{"formula": "amorphous GaZnO_x (Ga/Zn = 1/5)", "case": "Zn atom (bonded to 4 O; 2.12 Å from the defect) at an O vacancy (charge +2; the missing O was bonded to 4 Zn; nearest metals Zn at 2.1 Å, Zn at 2.4 Å, Zn at 2.5 Å, Zn at 2.5 Å and Zn at 3.0 Å)", "xc": "LAK on r2SCAN geometries", "remark": "such values missed their lab check; a learned potential made the glass", "⁶⁷Zn quadrupolar coupling constant C_Q [MHz]": -20.8}
{"formula": "amorphous Ga-Zn oxide (Ga:Zn = 1:2)", "case": "Zn atom (with a share of the trapped electrons; neighbours O at 2.01, 2.02, 2.10 and 2.45 Å; nearest metal Zn at 2.61 Å; 1.61 Å from the defect) at an O vacancy (charge 0; the missing O was bonded to 4 Zn; nearest metals Zn at 1.5 Å, Zn at 1.6 Å, Zn at 1.9 Å, Zn at 2.2 Å and Zn at 3.1 Å)", "xc": "HSE06 on r2SCAN geometries", "remark": "such values missed their lab check; a learned potential made the glass", "⁶⁷Zn quadrupolar coupling constant C_Q [MHz]": 26.8, "electric field gradient asymmetry parameter": 0.22}
{"formula": "amorphous Ga-Zn oxide (Ga:Zn = 2:1)", "case": "Zn atom (bonded to 4 O; to 5 O without the defect; 2.46 Å from the defect) at an O vacancy holding two H (charge +2; as one H on metal and a hydroxyl; the missing O was bonded to 2 Ga and 2 Zn; nearest metals Ga at 1.7 Å, Ga at 2.3 Å, Zn at 2.4 Å, Zn at 2.5 Å and Ga at 3.5 Å)", "xc": "DFT-r2SCAN", "remark": "such values missed their lab check; a learned potential made the glass", "⁶⁷Zn quadrupolar coupling constant C_Q [MHz]": 13.1, "electric field gradient asymmetry parameter": 0.54}
{"formula": "amorphous InZnO_x (In/Zn = 1/5)", "case": "Zn atom (neighbours O at 1.94, 1.96, 1.96 and 2.11 Å; nearest metal Zn at 2.72 Å; 2.5 Å from the defect) at an O vacancy (charge +2; the missing O was bonded to 4 Zn; nearest metals Zn at 2.1 Å, Zn at 2.4 Å, Zn at 2.5 Å, Zn at 3.1 Å and Zn at 3.2 Å)", "xc": "HSE06 on r2SCAN geometries", "remark": "such values missed their lab check; a learned potential made the glass; includes a lasting rearrangement of the glass", "⁶⁷Zn quadrupolar coupling constant C_Q [MHz]": 21.1, "electric field gradient asymmetry parameter": 0.56}
{"formula": "amorphous oxide with a metal composition of In:Ga:Zn = 3:1:2", "case": "Zn atom (bonded to 4 O; to 5 O without the defect; 2.72 Å from the defect) at interstitial H (charge -1; as a hydroxyl; nearest metals In at 2.5 Å, In at 2.6 Å, Zn at 2.6 Å, Zn at 2.7 Å and Zn at 2.7 Å)", "xc": "DFT-r2SCAN", "remark": "such values missed their lab check; a learned potential made the glass; metals trap two of the electrons, and in HSE06 such forms are almost never as stable as charge +1; includes a lasting rearrangement of the glass", "⁶⁷Zn quadrupolar coupling constant C_Q [MHz]": 17.5, "electric field gradient asymmetry parameter": 0.81}
{"formula": "amorphous oxide with a metal composition of In:Ga:Zn = 1:1:2", "case": "Zn atom (bonded to 4 O at 1.94 to 1.97 Å), defect-free, melt-quenched sample 7", "xc": "LAK on r2SCAN geometries", "remark": "such values missed their lab check; a learned potential made the glass; the sign means little, as η is near 1", "⁶⁷Zn quadrupolar coupling constant C_Q [MHz]": 16.2}
{"formula": "amorphous InGaZnO4 (cooled at 270 K/ps)", "case": "Zn atom (bonded to 4 O; 3.12 Å from the defect) at interstitial H (charge -1; as a hydroxyl; nearest metals In at 2.4 Å, In at 2.6 Å, Zn at 2.6 Å, Zn at 2.8 Å and Ga at 2.9 Å)", "xc": "LAK on r2SCAN geometries", "remark": "such values missed their lab check; a learned potential made the glass; it may ionize in a larger cell; metals trap two of the electrons, and in HSE06 such forms are almost never as stable as charge +1; includes a lasting rearrangement of the glass", "⁶⁷Zn quadrupolar coupling constant C_Q [MHz]": 23.6}
{"formula": "amorphous InZnO_x (In/Zn = 1/2)", "case": "Zn atom (bonded to 4 O at 1.92 to 2.10 Å), defect-free, melt-quenched sample 5", "xc": "r2SCAN with semicore states", "remark": "such values missed their lab check; a learned potential made the glass", "⁶⁷Zn quadrupolar coupling constant C_Q [MHz]": 16.0}